First-principles data

| Crystal | Symmetry | Method | Electron occupation of the 4d subshell per yttrium atom | Normalized first moment of the occupied Y 4d projected density of states about E$_{F}$ [eV] | Electron occupation of the 4d subshell per palladium atom | Normalized first moment of the occupied Pd 4d projected density of states about E$_{F}$ [eV] |
|---|---|---|---|---|---|---|
| YMg$_{5}$Pd$_{2}$ | Immm | DFT (r2SCAN) | 2.1 | -1.84 | 9.6 | -3.40 |